CaMn2O4 in I41/a | r2SCAN+U | E_form: -2.40 eV per atom
Tl6CdI2Br6 in Fm-3m | r2SCAN+SOC | VB split-off energy: 0.36 eV | spin-orbit-induced spin splitting in the valence band: 0.00 meV | valence-band spin-splitting constant: 0.00 eV Å | spin-orbit-induced spin splitting in the conduction band: 0.00 meV | conduction band spin splitting parameter αc: 0.00 eV Å
Ce2NCl3 in Ibam | r2SCAN+U shifted to the HSE06 gap | n (E ∥ a, λ = 589 nm): 1.98 | RI at 589 nm (along b): 1.98 | refractive index nc at 589 nm: 2.02
InNi5Sb in P4/mmm, tetragonal | r²SCAN | ε1 at 633 nm: -12 | dielectric loss factor ε″ at 633 nm wavelength: 17